Simulation summary

Formula; Symmetry; Case; Method; Remark; Result
a single Ta adatom on Cu(111) under 3% of biaxial tension; -; -; RPBE; the same calculation in r2SCAN+rVV10 missed its lab check on metal adatoms; adsorption energy from the free atom (negative if bound) -3.327 eV
RhSi; No. 62; Ti_i; r²SCAN; -; "Bader charge of Ti 1.49 e; magnetic moment of Ti 0 μB; relaxation volume 19.8 Å³; shortest Ti-Rh distance 2.27 Å; shortest Ti-Si distance 2.52 Å"
Sb-doped MgZnO2 (Pmc2₁) with 3.12% of the Mg sites replaced by Sb (6.6×10²⁰ cm⁻³); -; ordered alloy, periodic array of neutral dopants, at the undoped r2SCAN lattice, no spin-orbit coupling; r²SCAN; not checked against measurements; "shift of the valence band edge on doping (aligned at the host's cores) -0.001 eV; spectral weight kept by the valence band edge 91 %; share of the valence band edge on Sb 0.0 %; shift of the conduction band edge on doping (aligned at the host's cores) 0.147 eV; spectral weight kept by the conduction band edge 88 %; share of the conduction band edge on Sb 5.1 %"
(101) surface of α-cristobalite SiO2 with a single-silanol density of 4.9 nm⁻²; -; "Ga atom (in C6H18ClGaSbSi2; bonded to Cl and Sb, and to 2 O of the surface) of the adsorbed product of the step O-GaCl2* + Sb(SiMe3)3 → O-GaCl(Sb(SiMe3)2)* + SiMe3Cl (earlier: GaCl3 monomer binds at O-H and loses Cl as HCl), coverage 0.61 per nm²"; r2SCAN+rVV10; the product may have lower forms; "bond length Ga-Cl 2.20 Å; bond length Ga-Sb 2.56 Å; shortest bond length Ga-O (to the surface) 1.82 Å; longest bond length Ga-O (to the surface) 2.13 Å; height above the adsorbate-free surface's top heavy atom 0.9 Å"
cubic Y2O3; -; Al_Y-V_O pair, charge +1, C1 symmetry, local vibrational mode: the only one, mainly a stretch of O-Al; r²SCAN; "its lab check passed, but had no case like this; may lie within the host's longitudinal optical band"; "harmonic wavenumber 646 cm-1; harmonic wavenumber (¹⁸O in place of ¹⁶O at an O 1.83 Å from the defect's Al) 638 cm-1"
HfSiO4; No. 141; N_O-P_Si pair, charge -1, spin 1/2, about C1 symmetry, nucleus: O with 1 Si at 1.61 Å and 2 Hf at 2.18 to 2.19 Å, 2.19 Å from the atom with the most spin, the lower in isotropic coupling's size of 2 such; HSE06; "this charge is never the stable one; the sign means little, as η is near 1"; "quadrupole coupling eQVzz/h of ¹⁷O -2.77 MHz; field-gradient asymmetry η 1"
the reaction Rh(cyclo[C(CHCH3)CHCHCHCH])(chd)* → Rh(chd)* + cyclo[C(CHCH3)CHCHCHCH]* on Rh(111); -; chd: 1,3-cyclohexadiene; harmonic transition-state theory on rev-vdW-DF2; "this method missed its lab check on barriers; an adsorbate's ring lies on the surface, and has nearly left its metal"; "log10 of the forward rate constant in s⁻¹ (200 °C) 6.9; log10 of the forward rate constant in s⁻¹ (300 °C) 8.1; log10 of the forward rate constant in s⁻¹ (400 °C) 8.9"
amorphous multicomponent oxide with In, Ga and Zn cations in a mole ratio of 2:3:1; -; "Zn atom (bonded to 4 O; 3.03 Å from the defect) at an O vacancy holding one H (charge +1; as H on metal; the missing O was bonded to 2 In and 1 Ga; nearest metals Ga at 1.9 Å, In at 1.9 Å, In at 2.5 Å, Ga at 2.9 Å and Zn at 3.0 Å)"; r²SCAN; "not checked against measurements; a learned potential made the glass; without the cell's charged background, about 0.2 eV higher per unit of positive charge; with the core hole its sign may differ"; "initial-state Zn 1s binding-energy shift (relative to its element's mean in the defect-free film) 0.60 eV; initial-state Zn 1s binding-energy shift (relative to the same atom without the defect) 0.47 eV"
CoSi2; No. 225; (111) cleavage through a layer of interstitial B, fluorite-type structure, 2.05 B per nm² or 1 per 4 primitive cells of the plane, neutral cell, cut between atomic planes 1.53 Å apart, with Si outermost on both sides, with B on the relaxed surface after cleaving; r²SCAN; may depend on the slab's thickness; work function (of the face with B) 4.71 eV
gas-phase reaction Mo(cyclo[CH2CHCHCHCHCHCH])(CO)2 + Si(OH)(OSiH3)3 → MoH(OSi(OSiH3)3)(cyclo[CH2CHCHCHCHCHCH])(CO)2; -; "second reactant: a molecular model of a lone silanol; surface modeled: silica"; PW6B95-D3(BJ)//ωB97X-D3(BJ); not checked against measurements; activation enthalpy at 298 K (from separated reactants, singlet path) -9.9 kJ/mol
cation-codoped polar orthorhombic ZrO2 containing Ca (6.25% of cation sites) and Mo (6.25% of cation sites); -; stress-free, one quasi-random Zr28Ca2Mo2O64 cell, uniform polarization reversal with the polar and spacer layers swapping roles; r2SCAN+rVV10; -; "mean travel of the anions relative to the cations 0.563 Å; effective charge of an anion over its travel -1.99 e"
β-Si3N4; -; Mg_Si-H_i pair, net spin 1 μB at charge -2 and 0 μB at charge -3; HISS + one-dimensional multiphonon theory with HSE06 coupling; "one charge is never the lowest (negative U); it has rearranged away from the named sites; the pair isn't bound at some charges; one vibration describes it poorly; the repulsion is overstated; depends on where the coupling is taken; such values missed their lab check badly, and real capture can be far faster"; direct multiphonon capture cross-section at 300 K (electron capture at charge -2) 2.9e-21 cm²
α-quartz GeO2; No. 152; Hf_Ge-H_i pair, charge 0, spin 1/2, about C1 symmetry, nucleus: O with 1 Ge at 1.72 Å and 1 Hf at 1.93 Å, 3.38 Å from the atom with the most spin; PBEsol on HSE06 geometries; this charge is never the stable one; "isotropic ¹⁷O hyperfine coupling a -22.4 MHz; axial ¹⁷O hyperfine coupling b (A∥ = a + 2b) -0.92 MHz; quadrupole coupling eQVzz/h of ¹⁷O -5.36 MHz; net spin on the atom (in its Voronoi cell) 0.023 electrons"
substitutional zirconium on an tungsten site in a-WSi2; -; mean over sites; PBEsol on r2SCAN geometries; "not checked against measurements; a learned potential made the glass; only 2 sites gave a value; sites were chosen for an easy hop of the host's atom"; binding energy to a neighbouring W vacancy (positive if they attract) -0.08 eV
a-InZnO (In:Zn = 2:1); -; "O atom (neighbours In at 2.05 Å (which has 5 O), In at 2.13 Å (4 O), In at 2.19 Å (5 O); 3.24 Å from the defect) at an O vacancy (charge 0; the missing O was bonded to 3 In and 1 Zn; nearest metals In at 2.0 Å, In at 2.1 Å, In at 2.5 Å, Zn at 2.8 Å and In at 3.0 Å)"; HSE06 on r2SCAN geometries; "such values missed their lab check; a learned potential made the glass; it may ionize in a larger cell"; "quadrupole coupling C_Q of ¹⁷O 4.68 MHz; field-gradient asymmetry η 0.40"
(100) surface of Si0.5Ge0.5 in the 2×1 reconstruction with one H at each end of every dimer; -; "etch step (*Si)SiH3 + *Ge-H → *Si-*Ge + SiH4(g) (SiH4 leaving, with a neighbour's H; once the site has reacted with 2 H2), at the Si that starts bonded to H at 1.48, H at 1.49, H at 1.49 and Si at 2.35 Å, whose 2.35 Å bond breaks, 1.22 nm² cell"; RPBE//r2SCAN+rVV10; "r2SCAN+rVV10 missed its lab check on barriers; a lower path may exist; may include the relief of strain in an etched pit; one random arrangement of the alloy"; reverse barrier (from the adsorbed products) 0.30 eV